Calculated properties

Calculations on LiAcPt₂Si₂ in P3̄m1 with r2SCAN yield a Pt-site Vzz of 4.34 ×10²¹ V/m² and a η of the EFG at Pt of 0.00.

Calculations on Sc₂Fe₃Cu in P6₃/mmc with r2SCAN + spin-orbit coupling yield a m_orb(Fe) for M ∥ c of 0.054 μ_B and an iron orbital moment m_orb for S ∥ a of 0.045 μ_B.

Calculations on CoIrGe4 in P4/mmm with r2SCAN yield an Ir-site Vzz of -5.29 ×10²¹ V/m² and a η of the EFG at Ir of 0.00.

Calculations on an O vacancy in silver zinc phosphate in P2₁/c (atomic position 4e: 0.35, 0.67, 0.12) with DD-RSH-CAM (remark: further charges may be stable) yield a trap level Et − Ev (2+/0) of 3.41 eV and a trap depth Ec − Et (2+/0) of 2.60 eV.

With r2SCAN with HSE06 band edges, we obtain for a native Zn interstitial in LiNbO3-type zinc metagermanate in R3c (in the growth regime where the defect forms most readily) (remark: further charges may be stable) a defect formation enthalpy with the Fermi energy at midgap of 1.38 eV.

With r2SCAN+rVV10 with HSE06 band edges, we obtain for a Bi vacancy in Bi₄SiSe₇ in P3̄m1 (2d position, fractional coordinates 1/3, 2/3, 0.15, growth conditions that best promote this defect) (remark: further charges may be stable; By its imaginary polar vibration the perfect crystal would distort at 0 K, and these numbers are for the undistorted form) a formation energy (charge +1, Fermi level at VBM) of 0.29 eV.

Calculations on BaPt2Ge2 in Cmcm with r2SCAN yield a Pt-site Vzz of 22.7 ×10²¹ V/m² and a η of the EFG at Pt of 0.46.

Calculations on beta-strontium cyanamide (T = 300 K) with r2SCAN yield an a-axis lattice thermal conductivity of 14 W/mK, a lattice thermal conductivity along the b axis of 14 W/mK and a phonon thermal conductivity parallel to c of 11 W/mK.

Calculations on wurtzite-stannite copper cadmium germanium sulfide with r2SCAN yield a polaron-renormalised hole mass of 0.94 m_e.

With r2SCAN with HSE06 band edges, we obtain for a native Ga interstitial in Ga₃AlP₄ in I4̄2m (in the growth regime where the defect forms most readily) a formation energy (charge +3, Fermi level at VBM) of 0.76 eV.

Calculations on Sr2PtIrN2 in Pmmm with r2SCAN yield a daylight transmittance of a 10 nm film of 55 %.

Calculations on N on O's site in K-phase YSiO2N in C2/c (site 8f at 0.16 0.48 0.7, in the growth that favours it most) with r2SCAN with HSE06 band edges (remark: By its imaginary polar vibration the perfect crystal would distort at 0 K, and these numbers are for the undistorted form) yield a defect formation enthalpy with the Fermi energy at midgap of 0.93 eV.

Calculations on ZrMnPt₂ in I4/mmm with r2SCAN yield a Pt-site Vzz of -10.7 ×10²¹ V/m² and a η of the EFG at Pt of 0.00.

Calculations on Nb on the Mg site in Mg₃Nb₂O₈ in Cmce (4a site at (0, 0, 0)) with r2SCAN with HSE06 band edges yield a zero-phonon line for hole capture in charge state +1 of 3.45 eV, a reorganisation energy λ for hole capture by a centre of charge +1 of 0.71 eV, a ⟨ħω⟩ (h⁺ capture, initial q = +1) of 88 meV, a lower-bound estimate of the Huang–Rhys parameter S for hole trapping in charge state +1 of 8.1, a crossing-point barrier for nonradiative multiphonon hole capture by the center in charge state +1 of 2.65 eV and a peak photon energy emitted if hole capture by the +1 charge state is radiative of 2.74 eV.

Calculations on a-Fe₆₈B₂₇Al₅ with r2SCAN (remark: a learned potential made the glass) yield a tensile modulus of 169.758 GPa.

Calculations on NdBiI₆ in C2 with r2SCAN+rVV10 (remark: 4f levels left out) yield a calculated E_gap with SO coupling of 2.06 eV and a calculated smallest direct gap including spin–orbit coupling (SOC) of 2.12 eV.

With HSE06, we obtain for interstitial N in amorphous TeO2 (mean over sites) (remark: this method missed its lab check; a learned potential made the glass) a vertical defect level below Ec, charge state 0 to -1 of 0.26 eV.

With HSE06 + spin-orbit coupling, we obtain for Ba₂CaBi₂ in Cmc2₁ a thermoelectric power of the undoped crystal at 600 K with density-of-states scattering of -669 uV/K and a thermoelectric power of the undoped crystal at 900 K with density-of-states scattering of -481 uV/K.

Calculations on RaCrF4 in I4/mcm with r2SCAN + spin-orbit coupling yield a m_orb(Cr) for M ∥ c of -0.010 μ_B.

Calculations on a native Al interstitial in Y₃AlO₆ in Cmc2₁ (in the growth regime where the defect forms most readily) with r2SCAN with HSE06 band edges (remark: further charges may be stable) yield a formation energy (charge +2, Fermi level at VBM) of -3.43 eV, a formation energy (charge +1, Fermi level at VBM) of 0.60 eV, a formation energy (charge 0, Fermi level at VBM) of 5.85 eV and a formation energy (charge -1, Fermi level at VBM) of 11.25 eV.

Calculations on the 197Au Mössbauer effect in CsK₂Au₃As₂ in R3̄m with r2SCAN+rVV10 yield a Mössbauer quadrupole splitting of gold of -4.81 mm/s, an Au-site Vzz of -45.3 ×10²¹ V/m² and a η of the EFG at Au of 0.09.

Calculations on TlAgTcBr6 in P312 with r2SCAN + spin-orbit coupling yield a technetium orbital moment m_orb for the [0 0.11 1] spin direction of 0.033 μ_B, a bromine orbital moment m_orb for the [0 0.11 1] spin direction of 0.003 μ_B, a technetium orbital moment m_orb for the [0 1 −0.12] spin direction of 0.034 μ_B and a bromine orbital moment m_orb for the [0 1 −0.12] spin direction of 0.003 μ_B.

With HSE06 + spin-orbit coupling, we obtain for electrons in CaIn2P2 in P63/mmc a peak thermoelectric power factor per relaxation time at 300 K for a thermopower magnitude of 100 μV/K or more of 6.7 ×10¹⁰ W/(m K² s).

Calculations on Al on the vanadium site in aluminum vanadate in P1̄ (Wyckoff 2i, x = 0.2, y = 0.1, z = 0.84, growth conditions giving the defect its lowest formation energy) with r2SCAN with HSE06 band edges yield a defect formation enthalpy with the Fermi energy at midgap of 3.19 eV.